DFT results

DFT (PBEsol) gives Al2Ga4N5Sb (space group P3m1, No. 156) an energy of formation of -0.53 eV/atom.

r2SCAN meta-GGA gives YCuS2 (space group P3m1) an energy of formation of -1.63 eV/atom.

DFT (PBEsol) gives Ag3FO4S (space group P-43m, No. 215) an energy of formation of -0.88 eV/atom.

DFT-LDA predicts that the Mg-Pd-Ag compound Mg4PdAg (space group P4/mmm, No. 123) has an energy of formation of -0.36 eV/atom.

SevenNet-0 (machine-learned potential) gives the zirconium titanium oxide Zr4Ti2O3 (space group C2/m, No. 12) an energy of formation of -1.80 eV/atom.

optB88-vdW gives the titanium iridium antimonide Ti6IrSb (space group Pm-3, No. 200) an energy of formation of -0.45 eV/atom.

r2SCAN meta-GGA gives La2Ni3Ge (space group P-6m2) an energy of formation of -0.50 eV/atom.

RPA@r2SCAN gives the titanium nitride TiN (space group P63/mmc, No. 194) (wurtzite starting geometry) an energy of formation of -1.58 eV/atom. In the lab, TiN (rock-salt (B1), Fm-3m) shows a formation enthalpy of -338 kJ/mol, or -1.75 eV/atom (293 K).

DFT (PBEsol) predicts that the Na-Sr-Zn-Bi compound NaSrZnBi (space group F-43m, No. 216) has an energy of formation of -0.40 eV/atom.

HSE06 hybrid DFT gives the indium bismuth selenide InBiSe2 (space group R3m, No. 160) (remark: doubtful: it includes the strain energy of another functional's geometry) an energy of formation of -0.37 eV/atom.

optPBE-vdW predicts that In4BAs3Sb2 (space group Cm) (remark: doubtful: it includes the strain energy of another functional's geometry) has an energy of formation of 0.06 eV/atom.

PET-OMat-S (machine-learned potential) predicts that CN3Nb2Ta2 (space group Pmm2, No. 25) has an energy of formation of -0.97 eV/atom.

WC gives the Mo-Ru-Ir-Rh compound Mo2Ru3Ir2Rh (space group Amm2, No. 38) (remark: doubtful: it includes the strain energy of another functional's geometry) an energy of formation of -0.24 eV/atom.

optPBE-vdW gives VMn3In2C2 (space group P3m1) an energy of formation of -0.11 eV/atom.

HSE06 hybrid DFT predicts that B2 AuMg (space group Pm-3m, No. 221) has an energy of formation of -0.59 eV/atom.

DFT-LDA predicts that wolframite-type ScNbO4 (space group P2/c) has an energy of formation of -3.50 eV/atom.